{"compound": "CsCdGaF6", "space_group": "Imma, no. 74", "method": "DFT-r2SCAN", "electrons per atom (filled shells, Ga 4p)": 0.6, "band centre from the valence band top (filled shells, Ga 4p) [eV]": -3.84, "electrons per atom (filled shells, F 2p)": 5.7, "band centre from the valence band top (filled shells, F 2p) [eV]": -2.11}
{"compound": "IrPtZnGa", "space_group": "Pmmm, no. 47", "method": "DFT-r2SCAN", "electrons per atom (filled shells, Ir 5d)": 8.3, "band centre from the Fermi level (filled shells, Ir 5d) [eV]": -2.86, "electrons per atom (filled shells, Pt 5d)": 9.1, "band centre from the Fermi level (filled shells, Pt 5d) [eV]": -3.86, "electrons per atom (filled shells, Zn 3d)": 10, "band centre from the Fermi level (filled shells, Zn 3d) [eV]": -7.55}
{"compound": "Y2RhGeSi", "space_group": "C2/m, no. 12", "method": "DFT-r2SCAN", "electrons per atom (filled shells, Y 4d)": 2.0, "band centre from the Fermi level (filled shells, Y 4d) [eV]": -2.37, "electrons per atom (filled shells, Rh 4d)": 8.4, "band centre from the Fermi level (filled shells, Rh 4d) [eV]": -2.66, "electrons per atom (filled shells, Ge 4s)": 1.4, "band centre from the Fermi level (filled shells, Ge 4s) [eV]": -8.96}
{"compound": "La4SeBr5", "space_group": "C2/m, no. 12", "method": "r2SCAN+rVV10", "electrons per atom (filled shells, La 5d)": 2.1, "band centre from the Fermi level (filled shells, La 5d) [eV]": -3.10, "electrons per atom (filled shells, La 4f)": 0.2, "band centre from the Fermi level (filled shells, La 4f) [eV]": -2.61, "electrons per atom (filled shells, Se 4p)": 4.1, "band centre from the Fermi level (filled shells, Se 4p) [eV]": -4.76}
{"compound": "NiPdAuSn", "space_group": "F-43m, no. 216", "method": "DFT-r2SCAN", "electrons per atom (filled shells, Ni 3d)": 9.0, "band centre from the Fermi level (filled shells, Ni 3d) [eV]": -1.42, "electrons per atom (filled shells, Pd 4d)": 9.4, "band centre from the Fermi level (filled shells, Pd 4d) [eV]": -3.38, "electrons per atom (filled shells, Au 5d)": 9.7, "band centre from the Fermi level (filled shells, Au 5d) [eV]": -4.84}
{"compound": "filled beta-Mn-type Mo3Ni2N", "method": "DFT-r2SCAN", "electrons per atom (filled shells, Mo 4d)": 5.0, "band centre from the Fermi level (filled shells, Mo 4d) [eV]": -3.06, "electrons per atom (filled shells, Ni 3d)": 8.8, "band centre from the Fermi level (filled shells, Ni 3d) [eV]": -2.01, "electrons per atom (filled shells, N 2p)": 4.0, "band centre from the Fermi level (filled shells, N 2p) [eV]": -6.61}
{"compound": "TlBaCu2Cl6", "space_group": "C2/c, no. 15", "method": "r2SCAN+U+rVV10", "electrons per atom (filled shells, Tl 6s)": 2.0, "band centre from the Fermi level (filled shells, Tl 6s) [eV]": -3.66, "electrons per atom (filled shells, Tl 6p)": 0.8, "electrons per atom (filled shells, Ba 5p)": 6.0, "band centre from the Fermi level (filled shells, Ba 5p) [eV]": -12.21, "electrons per atom (filled shells, Cu 3d)": 9.6}
{"compound": "La4FeCl5", "space_group": "C2/m", "method": "r2SCAN+rVV10", "electrons per atom (filled shells, La 5d)": 1.9, "band centre from the Fermi level (filled shells, La 5d) [eV]": -2.61, "electrons per atom (filled shells, La 4f)": 0.2, "band centre from the Fermi level (filled shells, La 4f) [eV]": -2.39, "electrons per atom (filled shells, Fe 3d)": 6.8, "band centre from the Fermi level (filled shells, Fe 3d) [eV]": -1.74}